hydroxylated α-Al2O3(0001), with 15.3 bridging OH per nm², band of the umbrella of CH3 bonded to C (one mode per cell) at the reacting site after the step O-H* + Si(nPr)Cl3 → O-Si(nPr)Cl2* + HCl, 1.4 nm² cell by r2SCAN+rVV10 (remark: not checked against measurements; the product may have lower forms) → IR intensity per cell from the dynamic dipole normal to the surface 0.1 km/mol
Si(100)-(2×1), with one OH and one H on each dimer, and every OH on the same side of the row, band of the Si-H stretch of SiH bonded to three Si (2 modes per cell) at the reacting site before the step O-H* + O-MoO2Cl* → (O)2MoO2* + HCl (earlier: MoO2Cl2 binds at O-H and loses Cl as HCl), 1.2 nm² cell by r2SCAN+rVV10 (remark: not checked against measurements) → IR intensity per cell from the dynamic dipole normal to the surface 24 km/mol
β-Si3N4(0001) with 6.0 NH2 and 6.0 NH per nm², band of the bend of NH bonded to two Si (2 modes per cell) at the reacting site before the step Ru(chd)(CO)3 → Ru(chd)(CO)2* + CO (chd = 1,3-cyclohexadiene), 1.5 nm² cell by r2SCAN+rVV10 (remark: not checked against measurements) → IR intensity per cell from the dynamic dipole normal to the surface 25 km/mol
α-cristobalite SiO₂(101) with a single-silanol density of 4.9 nm⁻², band of the bend of CH bonded to two C and Hf (the 6th highest in wavenumber of 6 such; 6 modes per cell) at the reacting site before the step O-Hf(C5H5)2Cl* + H2O → O-Hf(C5H5)2(OH)* + HCl (earlier: HfCp2Cl2 binds at O-H and loses Cl as HCl), 1.6 nm² supercell by PBEsol (remark: not checked against measurements; rough, from few k-points) → IIR per cell (in-plane, x + y) 390 km/mol
Ru(0001) with no preadsorbed species, band of the symmetric B-Cl stretch of Cl bonded to B and Ru (mixed with the Ru-B stretch of B bonded to two Cl and three Ru; one mode per cell) at the reacting site after the step BCl3 → BCl2* + Cl*, 1.0 nm² supercell by r2SCAN+rVV10 (remark: not checked against measurements; the product may have lower forms) → IR intensity per cell from the dynamic dipole normal to the surface 2.6 km/mol
amorphous HfO2 with 6.7 OH per nm², band of the O-H stretch of OH bonded to Hf and Mo (one mode per cell) at the reacting site after the step O-H* + MoO2Cl2 → O-MoO2Cl* + HCl, 1.2 nm² cell by PBEsol (remark: not checked against measurements; one small patch, and a learned potential made the glass; the product may have lower forms) → IR intensity per cell from the dynamic dipole normal to the surface 3.3 km/mol
Mo(110) with no preadsorbed species, band of the scissor of CH2 bonded to C and three Mo (one mode per cell) at the reacting site before the step Et* + H* → C2H6 (earlier: C2H6 dissociates at a bond to H), 1.1 nm² supercell by PBEsol (remark: not checked against measurements) → IR intensity per cell from the dynamic dipole normal to the surface 2.1 km/mol
H-passivated Ge(100)-2×1 surface made up of H–Ge–Ge–H dimers, band of the antisymmetric deformation of CH3 bonded to C (2 modes per cell) at the reacting site after the step Ge-H* + Hf(NEtMe)4 → Ge-NEtMe* + HfH(NEtMe)3, 1.3 nm² supercell by PBEsol (remark: not checked against measurements; the product may have lower forms; rough, from few k-points) → IIR per cell (in-plane, x + y) 14 km/mol
one-third dissociated H₂S monolayer on zinc-blende ZnS(110) (one molecule per surface Zn, fragments SH and H), band of the S-H stretch of weakly hydrogen-bonded SH bonded to three Zn (one mode per cell) at the reacting site after the step S-H* + HfCl4 → S-HfCl3* + HCl, 1.2 nm² supercell by PBEsol (remark: not checked against measurements; the product may have lower forms; rough, from few k-points) → IIR per cell (in-plane, x + y) 1800 km/mol
Al(111) with no preadsorbed species, band of the antisymmetric N-C stretch of CH3 bonded to N (mixed with the rock of CH3 bonded to N; the higher in wavenumber of 2 such; 4 modes per cell) at the reacting site after the step Hf(NMe2)4 → Hf(NMe2)3* + NMe2*, 1.1 nm² supercell by rev-vdW-DF2 (remark: not checked against measurements; the product may have lower forms) → IR intensity per cell from the dynamic dipole normal to the surface 3.6 km/mol
amorphous InGaZnO₄ with 6.9 OH/nm², band of the C-C stretch of CH3 bonded to C (mixed with the rock of CH3 bonded to C; the higher in wavenumber of 2 such; one mode per cell) at the reacting site before the step O-AlMe(OiPr)* + H2O → O-Al(OH)(OiPr)* + CH4 (earlier: AlMe2(OiPr) monomer binds at O-H and loses Me as CH4), 1.2 nm² supercell by PBEsol (remark: not checked against measurements; one small patch, and a learned potential made the glass; rough, from few k-points) → IIR per cell (in-plane, x + y) 8.5 km/mol